Compound  Space group  System  Method  Result
Zr5In3  Fmmm  (110) surface, 7.6 Å film  HSE12  work function Φ 4.18 eV
Ti₂Nb₅Mo  I4/mmm  Ta dopant on a Nb site (8-fold site), dopant: Ta, 20%  TM  DOS near EF (about ±0.4 eV) 1.479 states/eV per atom